Task: estimate the DFT (PBEsol) result for Tl2Cu2SnSe4 in Fmm2 (remark: without LO-TO splitting).
Answer: highest zone-center phonon frequency 231 cm-1

Q: What does SevenNet-0 (machine-learned potential) give for CaYCu$_{2}$Ga$_{4}$ in #38 (remark: without LO-TO splitting)?
A: The highest zone-center phonon frequency is 202 cm-1.